Simulation summary

crystal  system  theory  remark  Fermi contact term of the ¹¹⁹Sn hyperfine interaction [MHz]  anisotropic part (A∥ − a)/2 of the ¹¹⁹Sn hyperfine interaction [MHz]
cassiterite (SnO2)  tin-site scandium (Sc_Sn), charge +1, spin 1, about C2v symmetry, nucleus: Sn with 6 O at 2.06 to 2.08 Å, 3.61 Å from the atom with the most spin, mean of 4 alike  r2SCAN on HSE06 geometries  the isotropic part lacks core polarization  21.2  -0.58